Simulation summary

compound	symmetry	case	theory	remark	result
TiVC	R-3m, #166	-	DFT-r2SCAN	-	density of states within about 0.2 eV of the Fermi level 0.712 states/eV per atom; Drude plasma energy (mean over directions) 3.005 eV; Drude plasma energy (in the basal plane) 3.350 eV; Drude plasma energy (along c) 2.157 eV; resistivity times mean free path, ρλ (mean over directions) 15.31 10⁻¹⁶ Ω m²; resistivity times mean free path, ρλ (in the basal plane) 12.81 10⁻¹⁶ Ω m²
Mg5Y	Cmmm	+3.6% shear strain between [001] and [100]	MS-PBEl	-	density of states within about 0.2 eV of the Fermi level 0.566 states/eV per atom; energy relative to the unstrained cell 3.095 meV/atom; shear stress 1.126 GPa
Ta6PtAg	Pm-3	-	DFT-PBEsol	doubtful: the average over energy may be far from the value at the Fermi level itself, and can even change the other way	density of states within about 0.2 eV of the Fermi level 1.113 states/eV per atom
AgAl4Si	R-3m, #166	-	DFT-r2SCAN	-	density of states within about 0.2 eV of the Fermi level 0.263 states/eV per atom; Drude plasma energy (mean over directions) 6.078 eV; Drude plasma energy (in the basal plane) 6.999 eV; Drude plasma energy (along c) 3.585 eV; resistivity times mean free path, ρλ (mean over directions) 14.24 10⁻¹⁶ Ω m²; resistivity times mean free path, ρλ (in the basal plane) 10.98 10⁻¹⁶ Ω m²
TiPtAu	P4/nmm	-	HISS	-	density of states within about 0.2 eV of the Fermi level 0.248 states/eV per atom
Ni3PtN	Pm-3m	-	TPSS	-	density of states within about 0.2 eV of the Fermi level 1.366 states/eV per atom
ZnZr3	P-6m2, #187	-	HISS+SOC	-	density of states within about 0.2 eV of the Fermi level 0.764 states/eV per atom; mean Fermi velocity 3.543 10⁵ m/s
ZrNi2Ag3	P6/mmm	-	DFT-PBEsol	-	density of states within about 0.2 eV of the Fermi level 0.658 states/eV per atom; shear modulus (Hill average) 52.76 GPa; Young's modulus (Hill average) 141.1 GPa; elastic constant C11 231.8 GPa; elastic constant C12 127.0 GPa; elastic constant C13 89.01 GPa
V3WSi2	Fmm2	on the lattice of Ta3WSi2	HSE12s	-	density of states within about 0.2 eV of the Fermi level 0.558 states/eV per atom
WTiSiGe3	Amm2	-	DFT-r2SCAN	-	density of states within about 0.2 eV of the Fermi level 0.351 states/eV per atom; Drude plasma energy (mean over directions) 5.097 eV; resistivity times mean free path, ρλ (mean over directions) 13.27 10⁻¹⁶ Ω m²
CaLuNi2As2	P-3m1, #164	-	MS2	-	density of states within about 0.2 eV of the Fermi level 0.411 states/eV per atom
VSn2S3Se3	R3	+1.2% biaxial strain in the (0001) plane	MS-PBEl	-	density of states within about 0.2 eV of the Fermi level 0.280 states/eV per atom
hcp titanium	-	-1.2% biaxial strain in the (10-10) plane	HISS	-	density of states within about 0.2 eV of the Fermi level 0.509 states/eV per atom; mean Fermi velocity 4.552 10⁵ m/s; energy relative to the unstrained cell 3.266 meV/atom; mean in-plane stress, positive in tension -2.845 GPa
Ca2Cu2PAs	P-6m2, #187	-	DFT-PBEsol	-	density of states within about 0.2 eV of the Fermi level 0.164 states/eV per atom; shear modulus (Hill average) 50.77 GPa; Young's modulus (Hill average) 124.5 GPa; elastic constant C11 187.5 GPa; elastic constant C12 52.49 GPa; elastic constant C13 39.12 GPa
LaNb2Ru3	P4/mmm, #123	+1.6% biaxial strain in the (100) plane	DFT-HSE06	-	density of states within about 0.2 eV of the Fermi level 0.527 states/eV per atom; energy relative to the unstrained cell 10.37 meV/atom; mean in-plane stress, positive in tension 5.662 GPa
Mn2InSn	P4/mmm, #123	-	DFT-HSE06	not the ground state	density of states within about 0.2 eV of the Fermi level 0.375 states/eV per atom; spin polarisation near the Fermi level -15.69 %; largest spin moment on one atom 4.546 μB